Task: estimate the r2SCAN on HSE06 geometries result for a vacancy–Si defect pair (V(Ga)–Si(Ga)) in GaP (charge -1, spin 1/2, about C1 symmetry, nucleus: P with 4 Ga at 2.36 to 2.38 Å, 3.84 Å from the atom with the most spin, the higher in isotropic coupling's size of 2 such) (remark: the isotropic part lacks core polarization).
Answer: isotropic hfcc a(³¹P) 44.3 MHz and anisotropic part of the ³¹P hyperfine tensor, (A∥ − a_iso)/2 15.1 MHz

Task: estimate the hybrid DFT (HSE06) result for an O–O defect pair (O(P)–O(P)) in InP (charge +1, spin 1/2, about Cs symmetry, nucleus: P with 4 In at 2.56 to 2.57 Å, 6.65 Å from the atom with the most spin, mean of 2 alike) (remark: this charge is never the stable one; the isotropic part lacks core polarization).
Answer: isotropic hfcc a(³¹P) 13.8 MHz and anisotropic part of the ³¹P hyperfine tensor, (A∥ − a_iso)/2 3.74 MHz